PBEsol ΔSCF on r2SCAN+rVV10 geometries run on amorphous HfO₂ with a surface OH density of 6.7 nm⁻², Zr atom (bonded to 4 N, and to O of the surface) of intact adsorbed Zr(NMe2)4, areal coverage of 0.84 per square nanometer (remark: its lab check passed, but had no case like this; one small patch, and a learned potential made the glass; its calibration, in a metal, may not carry over; at best metastable, as a reacted form is lower; a bond of the surface opens; less sure for a transition metal in a compound) finished: Zr 3d5/2 core ionization energy (relative to the vacuum level of the surface with no adsorbate, calibrated using one experimental peak) = 184.84 eV
PBEsol with a finer k-mesh on r2SCAN+rVV10 geometries run on shorted thin-film capacitor of wurtzite-structured Al₀.₆₇Sc₀.₃₃N(0001) with Ti-terminated TiN(111) as top and bottom electrodes, 12-cation-layer film, minority cations ordered in zigzag chains, NaCl-type TiN electrodes strained to the film's lattice, monodomain, sharp interfaces (remark: the same calculation in HSE06 missed its lab check; the electrode is strained by up to 5.6%) finished: E_C − E_F at the interface that the polarisation points away from = 0.50 eV, Schottky barrier for electrons Φ_Bn (P toward the contact) = 1.48 eV, hole Schottky barrier height with polarization pointing away from the interface = 2.38 eV, Schottky barrier for holes Φ_Bp (P toward the contact) = 1.41 eV
HSE06 (partly with r2SCAN force constants) + T-matrix and Boltzmann transport run on β-Ga2O3 [C2/m], interstitial Cu, charge +1, no free-carrier scattering, 1e20 defects/cm³, axes b < c < a (remark: the same calculation in r2SCAN missed its lab check on dopants that give free carriers; the defect's scattering is probably a little low) finished: κ_ph (∥ a, 300 K) = 10.6 W m-1 K-1, lattice thermal conductivity along the b axis at 300 K = 16.5 W m-1 K-1, κ_lat normal to the ab plane at 300 K = 14.2 W m-1 K-1
r2SCAN-D4//ωB97X-D3(BJ) run on gas-phase ligand-exchange reaction AlF₃ + Zn(C₂H₅)₂ → Al(C₂H₅)F₂ + Zn(C₂H₅)F (remark: not checked against measurements) finished: ΔH of reaction at 298 K = 49.5 kJ/mol
HSE06 on r2SCAN+rVV10 geometries run on polar o-phase (Pca21) Hf₀.₅Zr₀.₅O₂ (100) film with 6 layers of metal ions and vacuum on both sides, polarization along c, alternating Hf/Zr cation planes, biaxially strained by +3%, bare surfaces (remark: not checked against measurements; it may have no barrier to the lower form; only metastable; the k-mesh can miss a band edge) finished: IE (positive polar face) = 8.19 eV, IE of the P⁻ face = 7.67 eV, electron affinity (positive polarization face) = 3.58 eV, E_ea (negatively polarised face) = 3.06 eV, theoretical energy gap (counting any surface states) = 4.62 eV
r2SCAN+rVV10 run on bare (110)-oriented molybdenum surface, W atom (in Cl3W; bonded to 3 Cl, and to 3 Mo of the surface) of the adsorbed product of the step WCl4* → WCl3* + Cl* (earlier: WCl5 dissociates at its bond to Cl), areal coverage of 0.89 per square nanometer (remark: the product may have lower forms) finished: shortest W-Cl bond distance = 2.44 Å, length of the longest tungsten–chlorine bond = 2.68 Å, shortest W(adsorbate)–Mo(surface) bond length = 2.44 Å, longest W–Mo bond length to the surface = 2.64 Å, height h above the top non-H atom of the adsorbate-free slab = 1.9 Å
r2SCAN+rVV10 on rescaled rev-vdW-DF2 geometries run on outward diffusion of O at the Rh(111) surface, the most weakly bound atom of an adsorbed layer of 10.6 O atoms/nm² (6 per cell), with the others left on the surface, from its most stable site up to 2.15 Å deep to that on the surface (remark: not checked against measurements; the slab may have a lower magnetic state; the saddle leads to a state with a displaced host atom) finished: overall electronic energy barrier (w/o ZPVE) = 0.53 eV
scalar-relativistic r2SCAN run on an isolated pair of neutral C and Rb atoms, lowest electronic state found, the interaction energy over the bare nuclei's repulsion (remark: not checked against measurements) finished: interatomic screening function at 0.4 Å separation = 0.117, interatomic screening function at 0.45 Å separation = 0.0953, interatomic screening function at 0.5 Å separation = 0.0787, interatomic screening function at 0.6 Å separation = 0.0558, interatomic screening function at 0.7 Å separation = 0.0407, interatomic screening function at 0.8 Å separation = 0.0291
r2SCAN+rVV10 run on Si(110) surface with all other sites capped by H, band of the symmetric Si-Cl stretch of Cl bonded to Si (mixed with the Si-Si stretch of SiH bonded to two Cl and Si; one mode per cell) at the reacting site after the step SiHCl3(g) → SiHCl2* + Cl* (at two bonded surface atoms (bare Si and bare Si)), 1.3 nm² surface cell (remark: the product may have lower forms) finished: average length of the stretching bonds = 2.054 Å, bond-projected interatomic force constant in Cartesian coordinates = 14.5 eV/Å², contribution of the assigned motion to the band = 62 %
r2SCAN+rVV10 run on aniline adsorbed on bare wurtzite ZnO(10-10), coverage 0.75 per nm², intact finished: slab deformation energy = 0.29 eV, adsorbate preparation energy = 0.06 eV, adsorbate-surface interaction energy relative to the deformed fragments = -2.26 eV, non-local dispersion part of the adsorption energy = -0.45 eV
ωB97M-V//ωB97X-D3(BJ) run on reaction CrO₂Cl(g) + e⁻ → CrOCl(g) + O⁻(g) (remark: not checked against measurements; unsure, as CCSD(T) disagrees) finished: thermochemical threshold at 0 K = 2.70 eV
vdW-DF2 run on Hf(NEt2)4 adsorbed on TiN(111), with a full layer of O in the places of the next N, adsorbed without dissociation, 0.68/nm² (remark: not checked against measurements; an idealized termination; a bond of the surface opens) finished: E_slab+ads − E_slab − E_ads,free = -2.33 eV